formula & space group & case & lab value & method & remark & γ$_{surf}$ [J/m²] \\
\hline
carborundum (10$\bar{1}$0) & P6$_3$/mmc & thickness t = 5.0 Å & SiC (phase not stated): mean surface energy = 2.8 J/m² (ceramic) & PBE & - & 2.58 \\
TiVO$_4$ (010) & Cmmm & thickness t = 9.7 Å & - & PET-OMat-S (machine-learned potential) & - & 0.58 \\
MgZnSSe (11$\bar{2}$0) & R3m & thickness t = 8.1 Å & - & r²SCAN & - & 0.45 \\
Co2Al & P-3m1 & (11-20) surface, 5.9 Å film & - & EAM (force field) & - & 1.59 \\
β-strontium disilicide (110) & - & thickness t = 7.9 Å & - & SevenNet-0 (machine-learned potential) & - & 0.48 \\
MgSn$_2$Br$_6$ (10$\bar{1}$0) & P$\bar{3}$1m & thickness t = 18.2 Å & - & PET-OMAD-S (machine-learned potential) & - & 0.17 \\
zirconium titanate (100) & I$\bar{4}$m2 & thickness t = 7.8 Å & - & rigid-ion Morse (force field) & - & 1.76 \\
CdZnTe$_2$ (11$\bar{2}$0) & P3m1 & thickness t = 6.6 Å & - & SevenNet-0 (machine-learned potential) & - & 0.16 \\
CoPd$_2$Ni (110) & Pmm2 & thickness t = 8.5 Å & - & SevenNet-l3i5 (machine-learned potential) & - & 1.28 \\
GeSiO$_4$ (110) & C222$_1$ & thickness t = 14.9 Å & - & PW91 & doubtful: it includes the strain energy of another functional's geometry & 1.07 \\
YNi2B2C & I4/mmm & (100) surface, 3.5 Å film & - & PBEsol & - & 2.37 \\
rock-salt lead monoselenide (110) & - & thickness t = 11.0 Å & - & SevenNet-0 (machine-learned potential) & - & 0.33 \\
alpha-quartz SiO2 & P3221 & (0001) surface, 9.1 Å film & SiO2 (quartz, P3121): mean surface energy = 0.78 J/m² (powder) & SevenNet-l3i5 (machine-learned potential) & - & 2.19 \\
tetragonal lanthanum carbide (110) & - & thickness t = 5.5 Å & - & PBEsol & - & 0.66 \\
Li9Al4 & C2/m & (001) surface, 5.2 Å film & - & r²SCAN+D3(BJ) & doubtful: it includes the strain energy of another functional's geometry & 0.71 \\
HgZnSeTe (11$\bar{2}$0) & P3m1 & thickness t = 12.9 Å & - & r²SCAN & - & 0.20 \\
W$_2$MoSi$_6$ (100) & C2/m & thickness t = 7.8 Å & - & MACE-MPA-0 (machine-learned potential) & - & 2.31 \\
NbRu2Al & Fm-3m & (110) surface, 8.6 Å film & - & LDA & - & 2.90 \\
GaAlP$_2$ (11$\bar{2}$0) & R3m & thickness t = 7.8 Å & - & PET-OMat-S (machine-learned potential) & - & 0.82 \\
Ni$_2$GeSi (001) & P2$_1$/m & thickness t = 5.8 Å & - & PET-OMat-S (machine-learned potential) & - & 1.21 \\
brookite (titanium(IV) oxide) & - & (010)-oriented surface, thickness t = 13.9 Å & TiO2 (brookite, Pbca): mean surface energy = 1 J/m² (calorimetry) & PBE & - & 0.82 \\
layered α-lithium aluminium oxide (11$\bar{2}$0) & - & thickness t = 7.0 Å & - & rSCAN & doubtful: it includes the strain energy of another functional's geometry & 2.36 \\
Ga$_3$Al$_2$AsSb$_4$ (100) & Imm2 & thickness t = 8.6 Å & - & PET-OMAD-S (machine-learned potential) & - & 0.57 \\
disilicon dinitride oxide (010) & Cmc2$_1$ & thickness t = 11.0 Å & - & PBEsol & - & 2.17 \\
Mg$_2$CdO$_3$ (110) & I4/mmm & thickness t = 6.7 Å & - & PET-OMat-S+D3(BJ) (machine-learned potential) & - & 0.87 \\
face-centered cubic gold (001) & - & thickness t = 10.2 Å & Au (Fm-3m): mean surface energy = 1.41 J/m² (at melting point, in vacuum, zero creep) & PBEsol & - & 1.18 \\
Pd$_2$In$_3$ (0001) & P$\bar{3}$m1 & thickness t = 16.9 Å & - & SevenNet-l3i5 (machine-learned potential) & - & 0.59 \\
ThBi2 & P4/nmm & (100) surface, 11.3 Å film & - & r²SCAN & - & 0.92 \\
LiC & Immm & (010) surface, 7.2 Å film & - & PBE & doubtful: it includes the strain energy of another functional's geometry & 0.96 \\
Ga$_3$B$_2$As$_4$Sb (11$\bar{2}$0) & R3m & thickness t = 5.8 Å & - & PBE & - & 0.30 \\
Ti$_3$CuAl$_2$ (001) & P2/m & thickness t = 6.8 Å & - & LDA & doubtful: it includes the strain energy of another functional's geometry & 1.98 \\
HgZnO$_2$ (11$\bar{2}$0) & P3m1 & thickness t = 3.4 Å & - & PET-OMAD-S (machine-learned potential) & - & 0.34 \\